W4Mo3 (R-3m) was studied in r2SCAN, where its density of states within about 0.2 eV of the Fermi energy equals 0.464 states/eV per atom. orthorhombic AlMn3Ta2 (Cmmm) (using the V2Mn3Al cell parameters) was studied in r2SCAN, where its density of states within about 0.2 eV of the Fermi energy equals 0.460 states/eV per atom, its spin polarization near the Fermi level equals -84.59 % and its largest on-site spin moment equals 1.190 μB. Ga3Al2N2Sb3 (Cm) (on the lattice of Ga3Al2N2As3) was studied in PBEsol, where its density of states within about 0.2 eV of the Fermi energy equals 0.132 states/eV per atom. Within SCAN+rVV10, B3AlN3As (Pmm2) is found to have a density of states within about 0.2 eV of the Fermi energy of 0.083 states/eV per atom. Within PBEsol, Lu3Pb7 (Cmmm) is found to have a density of states within about 0.2 eV of the Fermi energy of 0.461 states/eV per atom, a modulus of rigidity (Hill average) of 20.95 GPa, a VRH Young's modulus of 56.07 GPa, a Poisson's ratio from the Hill-averaged bulk and shear moduli of 0.338, a longitudinal wave velocity of the polycrystalline aggregate of 2.649 km/s and a polycrystalline transverse sound velocity of 1.309 km/s. cubic Fe3CrTe4 (P-43m) was studied in OFR2 (remark: doubtful), where its density of states within about 0.2 eV of the Fermi energy equals 1.308 states/eV per atom, its spin polarization near the Fermi level equals -37.76 % and its largest on-site spin moment equals 2.874 μB. 1T-HfTe2 (P-3m1) was studied in rev-vdW-DF2, where its density of states within about 0.2 eV of the Fermi energy equals 0.293 states/eV per atom and its mean carrier speed at the Fermi energy equals 4.575 10⁵ m/s. Within HSE06, trigonal CuEu2H6 (P-3m1) is found to have a density of states within about 0.2 eV of the Fermi energy of 0.181 states/eV per atom, a spin polarization near the Fermi level of 41.35 % and a largest on-site spin moment of 6.695 μB. NiAl3 (Pmmm) (-0.8% biaxial strain in the (001) plane) was studied in PBEsol, where its density of states within about 0.2 eV of the Fermi energy equals 0.375 states/eV per atom, its mean carrier speed at the Fermi energy equals 8.013 10⁵ m/s, its strain energy equals 0.902 meV/atom and its average in-plane normal stress (+ tensile, − compressive) equals -1.176 GPa. L12 Cu3Pd (Pm-3m) (under uniaxial strain of +0.75% in the [110] direction) was studied in LDA (remark: doubtful: the k-mesh, or the interpolation on it, may be too coarse), where its density of states within about 0.2 eV of the Fermi energy equals 0.390 states/eV per atom and its mean carrier speed at the Fermi energy equals 6.770 10⁵ m/s. tetragonal CuCo4Sc5 (P4/mmm) was studied in PBEsol+SOC, where its density of states within about 0.2 eV of the Fermi energy equals 0.526 states/eV per atom. MnAuNiAl (Pmmm) was studied in LDA (remark: not the ground state), where its density of states within about 0.2 eV of the Fermi energy equals 0.763 states/eV per atom, its mean carrier speed at the Fermi energy equals 2.164 10⁵ m/s, its spin polarization near the Fermi level equals -76.80 %, its modulus of rigidity (Hill average) equals 73.81 GPa, its VRH Young's modulus equals 195.6 GPa and its largest on-site spin moment equals 2.897 μB.